Calculated properties

DFT (LDA) run on Cd3SeS2 (Imm2, No. 44) finished: conduction-band effective mass = 0.07 m_0
DFT-PBEsol run on ordered Cs0.5Rb0.5BiF4 (P2/m, No. 10) (remark: doubtful) finished: conduction-band effective mass = 1.31 m_0
r²SCAN+rVV10 run on MnSb2F12 (P-1, No. 2) finished: conduction-band effective mass = 0.71 m_0
SCAN run on YGaScInN4 (Pmm2, No. 25) (remark: doubtful) finished: conduction-band effective mass = 0.61 m_0
vdW-DF-C09 run on SrCa3Zn2W2O12 (P1) (remark: doubtful) finished: conduction-band effective mass = 1.94 m_0
DFT (LDA) run on α-GeSe (Pnma), sheet, 2 layers finished: conduction-band effective mass = 0.16 m_0
DFT-PBE run on ordered In0.75Al0.125Ga0.125P (P1, No. 1) finished: conduction-band effective mass = 0.08 m_0
vdW-DF-cx run on YSc2AlN4 (P2/m, No. 10) (remark: doubtful: the gap is so narrow that the bands may be inverted) finished: conduction-band effective mass = 0.19 m_0